| Crystal | Symmetry | Case | Theory | Remark | Result |
|---|---|---|---|---|---|
| hexagonal Mg2IrAl3 | P63/mmc | (10-10) surface, film 4.5 angstroms in thickness | DFT-HSE06 | - | calculated VBM–CBM gap 0.00 eV |
| tetragonal SrZn11 | I41/amd | - | r²SCAN+SOC | - | N(E) within ~0.4 eV of EF 0.181 states/eV per atom |
| orthorhombic Hf4Zr2GaSb2 | Amm2 | - | DFT-PBEsol | - | cell volume per atom 20.8 Å3/atom |
| monoclinic Ba3Au3Ag2 | P21/m | In(Ag), 1/8 substitution | DFT-r2SCAN | - | energy of substitution -0.13 eV |
| monoclinic RaS2 | C2/c | - | DFT-PBEsol | - | minimum atomic pair distance r_min 2.121 Å |
| monoclinic La2Ag2O5 | C2/m | - | DFT-PBEsol | - | min. optical phonon freq. at Γ (imag. as negative) 68.71 cm^-1 |
| Ni8ZnSi2 | Immm | (010) surface, 9.3 Å film | DFT-PBEsol | - | γ_surf 2.43 J/m² |
| tetragonal TaCo5Al4 | P4/mmm | (1 1 0) surface, film 7.9 angstroms in thickness | mBEEF | doubtful: it includes the strain energy of another functional's geometry | γ_surf 2.65 J/m² |
| tetragonal URu2Si2 | I4/mmm | - | DFT-HSE06 | not the ground state | net magnetization 0.49 μB per atom |
| PtSe2Br2 | - | 2D sheet | DFT-HSE06 | - | lattice parameter a 3.787 Å; unit-cell edge length b 4.659 Å; thickness between the outermost atoms 4.663 Å |
| cubic HfCu4Al | F-43m | - | DFT-r2SCAN | - | N(E) within ~0.4 eV of EF 0.414 states/eV per atom |
| Cs4CuBr3 | Cmmm | - | DFT-PBEsol | - | cell volume per atom 46.7 Å3/atom |